Computed values

compound & symmetry & system & method & remark & result \\
\hline
Al1 Co1 Fe2 Sc2 & C2/m & +1% biaxial strain in the (100) plane & GGA-PBEsol & - & a-axis length 8.529 Å; b-axis lattice constant 4.966 Å; c-axis lattice parameter 4.950 Å; mass per unit volume 5.574 g/cm3; mean nearest-neighbour (NN) spacing 2.600 Å; distance from cobalt to the closest atom in its first coordination shell 2.467 Å \\
Al1 Cu3 Pt2 Ta1 Ti1 & Pmm2 & - & EAM (force field) & doubtful: it relaxed to a cell whose proportions differ from the given one's by over 8%; without LO-TO splitting & highest phonon wavenumber at q = 0 (without LO–TO splitting) 311 cm⁻¹ \\